formula & symmetry & case & functional & remark & result \\
\hline
Cl4N4SnTiZr2 & Fmm2, #42 & - & LDA & - & formation energy -1.61 eV/atom \\
MoNi & P4/mmm, #123 & (110) surface plane, 7.4 Å film & rSCAN & - & calculated band gap 0.00 eV \\
Sn3MoO8 & Immm & - & PET-OMat-S (machine-learned potential) & - & volume 12.4 Å³/atom \\
AlGaN2 & P3m1, #156 & (11-20) surface plane, 9.4 Å film & GGA-PBEsol & - & surface energy 2.12 J/m2 \\
O4TaTi & Cmmm, #65 & (010) surface plane, 6.8 Å film & LDA & - & net magnetic moment 0.13 μB/atom \\
KNi2Se2 & I4/mmm, #139 & aluminum substitutional on nickel, 1 in 10 & GGA-PBEsol & - & density of states within about 0.4 eV of the Fermi level 0.942 states/eV per atom \\
Ga4SSe3 & P3m1, #156 & zinc substitutional on gallium (site 2 of 4), 1 in 16 & SevenNet-l3i5+D3(BJ) (machine-learned potential) & - & substitution energy 0.48 eV \\
Zr2Sn2S4TeSe3 & - & sheet & GGA-PBEsol & - & formation energy -0.81 eV/atom \\
S3SeW2 & P3m1, #156 & neutral hydrogen interstitial defect, 24-atom cell, from the pure elements & MS2 & doubtful: it includes the strain energy of another functional's geometry & formation energy 1.77 eV \\
MoTe2 & - & two-dimensional crystal & PW91 & - & electron affinity 3.86 eV \\
CdLa & - & (110)-oriented film, about 11 Å thick & GGA-PBEsol & - & lattice constant a 3.863 Å; lattice constant b 5.463 Å; mean distance to the nearest neighbour 3.269 Å; height between the outermost atoms 8.381 Å \\
L12 LaTl3 & Pm-3m, #221 & mercury substitutional on thallium, 1 in 24 & MACE-MPA-0 (machine-learned potential) & - & substitution energy 0.03 eV \\